Fe7Co5PdNi (space group P4mm) by r²SCAN -> density of states within about 0.4 eV of the Fermi level 0.583 states/eV per atom, spin polarisation near the Fermi level -57.70 %, largest spin moment on one atom 3.112 μB
Sr4PbS5 (space group I4/mmm) by SevenNet-l3i5 (machine-learned potential) (remark: without LO-TO splitting) -> top optical phonon 241 cm-1
Mg2SnO4 (space group C2/m) by MACE-MPA-0+D3(BJ) (machine-learned potential) -> volume 11.5 Å³/atom
Sn2NbSe2Te4 (space group P3m1) by LDA (remark: doubtful: it includes the strain energy of another functional's geometry) -> energy of formation -0.24 eV/atom
Br (space group C2/m), under 6 GPa by HSE06+D3(BJ) -> calculated smallest direct gap 0.794 eV
IrCu3Al6 (space group P3m1) by WC -> density of states within about 0.2 eV of the Fermi level 0.182 states/eV per atom
TiIrGe (space group P-6m2) by LDA -> volume 14.5 Å³/atom
Ca2PtO4 (space group Cmmm), under 12 GPa by GGA-PBEsol -> volume 13.0 Å³/atom
Tl2InBr4Cl (space group I4mm) by PET-OMat-S (machine-learned potential) (remark: doubtful: it relaxed to a cell whose proportions differ from the given one's by over 8%; without LO-TO splitting) -> top optical phonon 294 cm-1
Ti3Co3GeSi2 (space group P-6) by SevenNet-0 (machine-learned potential) (remark: without LO-TO splitting) -> top optical phonon 389 cm-1
gray As, +1.2% biaxial strain parallel to (0001) by r2SCAN+D3(BJ) -> energy relative to the unstrained cell 2.881 meV/atom, mean in-plane stress, positive in tension 1.745 GPa
LaHgPb (space group P63mc) by PET-MAD-S 1.6 (machine-learned potential) (remark: doubtful: it relaxed to a cell whose proportions differ from the given one's by over 8%) -> bulk modulus 51 GPa
C4H9N (space group P21/c) by r2SCAN+rVV10 -> hole mass (harmonic mean over directions) 2.970 m_e
Rh4CuAl5 (space group P4/mmm), -1.2% biaxial strain parallel to (001) by GGA-PBEsol -> energy relative to the unstrained cell 3.961 meV/atom, mean in-plane stress, positive in tension -3.994 GPa
Ru2Sn3Pb (space group Fmm2) by HSE12 -> volume 19.6 Å³/atom
Pt10SnPb (space group Pmmm) by BEEF-vdW -> volume 17.0 Å³/atom